According to r2SCAN, a free-standing 2D crystal of Hf3S5Se has an ionisation energy of 6.4 eV.
According to PBEsol, a free-standing 2D crystal of MnBi2Te4 has an ionisation energy of 4.7 eV.
At the PBE level, a free-standing 2D crystal of Hf2TiSnS8 shows an ionisation energy of 6.3 eV.
At the HSE06 level, a free-standing 2D crystal of HfTiAs2Br2 (+2% biaxial strain in its plane) (remark: doubtful) shows an ionisation energy of 5.8 eV.